Simulation summary

| crystal | symmetry | theory | remark | result |
|---|---|---|---|---|
| cubic lithium iodide (100)/hexagonal perovskite Ba5Ta4O15 (0001) | - | r2SCAN+rVV10 | - | interface separation energy 0.589 J/m^2; minimum atom–atom distance between film and substrate 1.88 angstrom; interface dipole 1.44 eV |
| P63/mmc Cd(0001) on Fd-3m C(111), fit 3 | - | r2SCAN+rVV10 with HSE06 band edges | this method failed a lab check: a barrier's change between two metals on one substrate | n-type Schottky barrier height 4.12 eV; p-type Schottky barrier height 1.18 eV |
| Tl2Ge2O7 (211) surface | Fd-3m | DFT (r2SCAN) | - | surface energy γ 1.1 J/m^2 |
| orthorhombic Ir2Si (010)/cubic strontium oxide (100) | - | r2SCAN+rVV10 | - | minimum atom–atom distance between film and substrate 1.72 angstrom; interface dipole 3.09 eV |